| Formula | Case | Theory | Remark | d_min(H_molecule–Ti_surface) [Å] | Vertical distance of the precursor's Ru above the undisturbed layer's highest heavy atom [Å] | q_Bader of the adsorbed molecule [e] |
|---|---|---|---|---|---|---|
| clean (100)-oriented TiN surface | bis(ethylcyclopentadienyl)ruthenium adsorbed on a full inhibitor layer of 1,3-diisopropylimidazol-2-ylidene (bound by IiPr → C9H15N2* + ½ H2; 1.7 per nm²), less one molecule per cell,, 1.78 nm² cell | r2SCAN+rVV10 | its electronic state is in doubt | 2.45 | 0.4 | -0.05 |